Calculated properties

Compound & Space group & Case & Method & Result \\
\hline
In4PSb3 & R3m & (11-20) surface, 4.5 Å film & HSE06 hybrid DFT & computed electronic band gap 1.81 eV \\
Na3Ba3Sb2Bi & P-62m & - & PET-OMAD-S+D3(BJ) (machine-learned potential) & formation energy -0.87 eV/atom \\
BaNiO2(100) surface & Cmcm & 14.1 Å thick & r2SCAN+rVV10 & E$_{vac}$ − E$_{CBM}$ 3.03 eV \\
W$_6$Si$_3$CN$_2$ & P2 & - & r2SCAN meta-GGA & calculated density 13.13 g/cc; nearest-neighbor distance averaged over all atoms 2.269 Å; lattice parameter a 4.108 Å; unit-cell parameter b 6.146 Å; unit cell dimension c 6.340 Å; lattice angle β of the conventional cell 104.3 ° \\
ordered Hf$_{0.25}$Ti$_{0.75}$As$_{0.5}$P$_{0.5}$ & P3m1 & C incorporated on the P sublattice ($\mathrm{C_{P}}$) (next to 6 Ti), 1 in 8 & DFT (PBEsol) & DOS near E$_F$ (about ±0.4 eV) 0.386 states/eV per atom \\
Hf$_3$Zr$_2$TaN$_6$ & P3m1 & C incorporated on the N sublattice ($\mathrm{C_{N}}$) (site 5 of 6), 1 in 24 & HSE06 hybrid DFT & DOS near E$_F$ (about ±0.4 eV) 0.222 states/eV per atom \\
NbCoGe (100) surface & Pnma & 9.4 Å film & DFT (PBEsol) & surface energy γ 2.88 J m-2 \\
HfNb$_3$CN$_2$ & C2 & Si incorporated on the C sublattice ($\mathrm{Si_{C}}$), 1 in 5 & DFT (PBEsol) & energy of substitution 3.89 eV \\
Sr$_2$Ag$_3$Au$_3$Ga$_8$ & Immm & - & DFT-LDA & DOS near E$_F$ (about ±0.4 eV) 0.374 states/eV per atom \\
LaFeIrSi$_2$ (100) surface & I-4m2 & 6.1 Å film & PET-OMat-S (machine-learned potential) & surface energy γ 1.71 J m-2 \\
AuGaSe$_2$ & I-42m & - & HSE06 hybrid DFT & formation energy -0.44 eV/atom \\
L12 Ni$_3$Fe & - & Au incorporated on the Ni sublattice ($\mathrm{Au_{Ni}}$), 1 in 24 & DFT (PBEsol) & energy of substitution 0.77 eV \\